First-principles data

Formula  Case  Functional  Remark  Result
gaseous W(NH2NH)Cl4  -  ωB97M-V//ωB97X-D3(BJ)  -  ground-state spin multiplicity 2
gaseous Ge(dmae)2  dmae: 2-dimethylaminoethoxo  ωB97M-V//PBE0-D3(BJ)  -  ground-state spin multiplicity 1
gaseous Ni(OMe)2⁻  anion of: dimethoxonickel  ωB97M-V//ωB97X-D3(BJ)  -  spin multiplicity of the ground state 2
gaseous CoI(CO)2  -  ωB97M-V//ωB97X-D3(BJ)  -  ground-state spin multiplicity 3
gaseous TiCl3⁻  anion of: titanium trichloride  ωB97M-V//ωB97X-D3(BJ)  -  spin multiplicity of the ground state 3
gaseous MoEt4  -  ωB97M-V//PBE0-D3(BJ)  -  ground-state spin multiplicity 3
gaseous Si(CH2)(CH3)2(N(CH3)2)  -  ωB97M-V//ωB97X-D3(BJ)  -  ground-state spin multiplicity 2
gaseous TaH4⁺  cation of: tantalum tetrahydride  ωB97M-V//ωB97X-D3(BJ)  -  spin multiplicity of the ground state 1
gaseous HfF⁺  cation of: hafnium monofluoride  ωB97M-V//ωB97X-D3(BJ)  spin-contaminated  spin multiplicity of the ground state 1
gaseous MoHCl  name: chlorohydridomolybdenum  ωB97M-V//ωB97X-D3(BJ)  -  spin multiplicity of the ground state 5
gaseous TiCp(NH2)⁺  cation of: amido(cyclopentadienyl)titanium  ωB97M-V//ωB97X-D3(BJ)  -  spin multiplicity of the ground state 2
gaseous [V(nPr)4]2  -  ωB97M-V//PBE0-D3(BJ)  spin-contaminated; a ground state's spin is unsure  ground-state spin multiplicity 1
gaseous ReF6  -  ωB97M-V//ωB97X-D3(BJ)  -  ground-state spin multiplicity 2
gaseous ClNO  name: nitrosyl chloride  ωB97M-V//ωB97X-D3(BJ)  -  spin multiplicity of the ground state 1
gaseous GeN⁺  cation of: germanium mononitride  ωB97M-V//ωB97X-D3(BJ)  -  spin multiplicity of the ground state 3
gaseous Ru(Me-amd)(CO)  name: carbonyl(N,N'-dimethylacetamidinato)ruthenium  ωB97M-V//ωB97X-D3(BJ)  -  spin multiplicity of the ground state 2
gaseous GeCl2Br⁺  cation of: bromodichlorogermyl radical  ωB97M-V//ωB97X-D3(BJ)  -  spin multiplicity of the ground state 1
gaseous W(C2H4)(CO)4⁻  anion of: tetracarbonyl(ethylene)tungsten  ωB97M-V//ωB97X-D3(BJ)  -  spin multiplicity of the ground state 2
gaseous In(AsH3)  name: (arsine)indium  ωB97M-V//ωB97X-D3(BJ)  -  spin multiplicity of the ground state 2
gaseous MoCl3(NEtMe)⁻  anion of: trichloro(ethylmethylamido)molybdenum  ωB97M-V//ωB97X-D3(BJ)  -  spin multiplicity of the ground state 4
gaseous Co(SiCl3)(CO)3⁺  cation of: tricarbonyl(trichlorosilyl)cobalt  ωB97M-V//ωB97X-D3(BJ)  -  spin multiplicity of the ground state 2
gaseous RuS⁺  cation of: ruthenium monosulfide  ωB97M-V//ωB97X-D3(BJ)  a ground state's spin is unsure  spin multiplicity of the ground state 6
gaseous RhCp(NCMe)⁺  cation of: (acetonitrile)(cyclopentadienyl)rhodium  ωB97M-V//ωB97X-D3(BJ)  -  spin multiplicity of the ground state 2
gaseous BF  -  ωB97M-V//PBE0-D3(BJ)  -  ground-state spin multiplicity 1
gaseous Rh(O2CH)3⁺  cation of: tris(formato)rhodium  ωB97M-V//ωB97X-D3(BJ)  -  spin multiplicity of the ground state 2
gaseous Co(O)H  name: hydridooxocobalt  ωB97M-V//ωB97X-D3(BJ)  -  spin multiplicity of the ground state 5
gaseous HfI⁻  anion of: hafnium monoiodide  ωB97M-V//ωB97X-D3(BJ)  -  spin multiplicity of the ground state 3
gaseous PtMe2(cod)  cod: 1,5-cyclooctadiene  ωB97M-V//PBE0-D3(BJ)  -  ground-state spin multiplicity 1
gaseous MoCl5  -  ωB97M-V//ωB97X-D3(BJ)  -  ground-state spin multiplicity 2
gaseous Ni(MeCp)2⁻  anion of: bis(methylcyclopentadienyl)nickel  ωB97M-V//ωB97X-D3(BJ)  -  spin multiplicity of the ground state 2
gaseous Rh(EtCp)(C2H4)2  -  ωB97M-V//PBE0-D3(BJ)  -  ground-state spin multiplicity 1
gaseous RuCl2Br  name: bromodichlororuthenium  ωB97M-V//ωB97X-D3(BJ)  -  spin multiplicity of the ground state 4